{"compound": "NbTaCSi", "space_group": "R3m", "method": "GGA-PBEsol", "remark": "doubtful: it includes the strain energy of another functional's geometry", "ΔHf [eV/atom]": -0.47}
{"compound": "aluminum antimonide", "space_group": "Cmcm, no. 63", "system": "+1.5% [010] uniaxial strain", "method": "revPBE", "DOS near EF (about ±0.2 eV) [states/eV per atom]": 0.426, "strain energy [meV per atom]": -0.089, "uniaxial stress σ (positive in tension) [GPa]": 0.070}
{"compound": "cadmium bromide", "system": "two-dimensional structure, at the lattice parameters of CdCl₂", "method": "rSCAN", "electron affinity [eV]": 3.44}
{"compound": "Cd2BVO6", "space_group": "R3", "method": "r2SCAN meta-GGA", "remark": "doubtful: it includes the strain energy of another functional's geometry", "ΔHf [eV/atom]": -1.99}
{"compound": "Cu₂AgCd", "space_group": "P4/mmm, no. 123", "method": "GGA-PBE", "remark": "doubtful: it relaxed to a cell whose proportions differ from the given one's by over 8%; without LO-TO splitting", "ω_max(Γ) [1/cm]": 206}
{"compound": "Sr2PtO2S2", "space_group": "Imm2", "method": "vdW-DF-C09", "remark": "doubtful", "DOS near EF (about ±0.2 eV) [states/eV per atom]": 0.130}
{"compound": "CuMnS2", "space_group": "R-3m", "method": "GGA-PBEsol", "DOS near EF (about ±0.4 eV) [states/eV per atom]": 0.412, "highest spin magnetic moment among all atomic sites [μ_B]": 1.980}
{"compound": "InB₅P₆", "space_group": "Amm2, no. 38", "method": "GFN1-xTB (tight binding)", "remark": "without LO-TO splitting", "ω_max(Γ) [1/cm]": 1024}
{"compound": "WC-type NbN", "space_group": "P-6m2", "system": "+0.5% uniaxial strain along [0001]", "method": "DFT-LDA", "remark": "without LO-TO splitting", "ω_max(Γ) [1/cm]": 552}
{"compound": "SnPbSSe", "system": "sheet, -1.5% biaxial strain in its plane", "method": "DFT-LDA", "mean NN distance [Å]": 2.667, "z_max − z_min of the atomic positions [Å]": 2.873, "shortest S–neighbor distance in the first coordination shell [Å]": 2.649, "longest S–neighbour distance in the first coordination sphere [Å]": 2.728}
{"compound": "SnSiO₄", "space_group": "Cmmm, no. 65", "method": "GGA-PBE", "G_Hill [GPa]": 124.4, "aggregate Young's modulus Y (VRH) [GPa]": 311.8}
{"compound": "KMoIn2F6", "space_group": "Fm-3m", "method": "PBE0@PBE", "magnetic moment [Bohr magnetons per atom]": 0.30}
{"compound": "manganese metastannate", "space_group": "R3̄, no. 148", "system": "at the lattice parameters of MnGeO₃", "method": "HSE03", "theoretical bandgap energy [eV]": 2.27}
{"compound": "δ-Ni₂Al₃", "system": "+1.6% [0001] uniaxial strain", "method": "EAM (force field)", "strain energy [meV per atom]": 1.043, "uniaxial stress σ (positive in tension) [GPa]": 1.307}
{"compound": "TaScC₂", "space_group": "R3̄m, no. 166", "method": "GGA-PBEsol", "average volume per atom [Å3/atom]": 11.5}
{"compound": "ZnMgO₂", "space_group": "Fd3̄m, no. 227", "method": "SevenNet-l3i5 (machine-learned potential)", "average volume per atom [Å3/atom]": 9.9}